formula & case & functional & remark & Marcus barrier for hole capture in charge state -1 [eV] \\
\hline
m-HfO$_2$ & phosphorus dopant on an oxygen site, on O bonded to 3 Hf at 2.08 Å on average, magnetization 1 μB per cell at charge 0 and 0 μB per cell at charge -1 & HISS & one charge is never the lowest (negative U); the host also self-traps holes; such barriers missed their lab check, and real ones can be far lower & 2.06 \\
diamond cubic Si & substitutional gold dopant neighboring hydrogen in an interstitial position, total spin moment of 2 μB in the 0 charge state and 1 μB in the -1 charge state & DD-r2SCAN & the spin is unsure; other motions may carry the capture; one vibration describes it poorly; such barriers missed their lab check, and real ones can be far lower & 0.32 \\